| Formula | Symmetry | Case | Method | Remark | Substitution energy [eV] |
|---|---|---|---|---|---|
| Ti4GaGe7 | C2 | Si substituting for Ge (site 1 of 5), 1 in 28 | SOGGA | doubtful: it includes the strain energy of another functional's geometry | -0.2 |
| chalcopyrite CuAlS₂ | - | Mo substitutional on Cu, 1/8 substitution | r2SCAN meta-GGA | - | 3.1 |